* ordered AgGe0.5Si0.5Te2 (Fmm2): r2SCAN (remark: without LO-TO splitting) top optical phonon 352 cm-1
* SrLaFe2O6 (Fm-3m): r²SCAN+rVV10 net moment 0.8 μB/atom